First-principles data

amorphous In-Ga-Zn oxide (In:Ga:Zn = 2:3:1), In atom (bonded to 6 O; 2.65 Å from the defect) at interstitial H (charge -1; as a hydroxyl; nearest metals Zn at 2.3 Å, Ga at 2.5 Å, In at 2.7 Å, In at 3.0 Å and Ga at 3.1 Å) | HSE06 on r2SCAN geometries (remark: such values missed their lab check, which had only other elements; a learned potential made the glass; it may ionize in a larger cell; metals trap two of the electrons, and in HSE06 such forms are almost never as stable as charge +1; includes a lasting rearrangement of the glass) | QCC C_Q for In-115 160 MHz